First-principles data

CuCs2BrCl6 (I4/mmm) by PET-OMAD-S (machine-learned potential) -> lowest optical phonon at the zone centre (negative if imaginary) 30.83 cm⁻¹
RuCoTa (P63/mmc) by HISS -> lowest optical phonon at the zone centre (negative if imaginary) 101.0 cm⁻¹
Au2Sr2PAs (P-6m2) by DFT-PBEsol -> lowest optical phonon at the zone centre (negative if imaginary) 56.19 cm⁻¹
Co4Ni3 (I4/mmm) by MACE-MPA-0 (machine-learned potential) -> lowest optical phonon at the zone centre (negative if imaginary) 135.0 cm⁻¹
Al4In2As5P (P3m1) by SOGGA -> lowest optical phonon at the zone centre (negative if imaginary) 31.28 cm⁻¹
SnAl6Ag (P4/mmm) by PET-MAD-S 1.6 (machine-learned potential) -> lowest optical phonon at the zone centre (negative if imaginary) 57.47 cm⁻¹
Pb5SnSe5Te (P3m1) by PET-MAD-S 1.6 (machine-learned potential) -> lowest optical phonon at the zone centre (negative if imaginary) 17.05 cm⁻¹
Ga4MgCa (P6/mmm) by PET-OMAD-S (machine-learned potential) -> lowest optical phonon at the zone centre (negative if imaginary) 62.17 cm⁻¹